Calculated properties

DFT (r2SCAN) gives NaBa$_2$VO$_5$ (space group P2$_1$/m, No. 11) a mean atomic volume of 16.6 A^3/atom.
hybrid DFT (HSE06) predicts that KTl$_3$UO$_5$ (space group Cm, No. 8) has a theoretical direct band gap of 3.02 eV.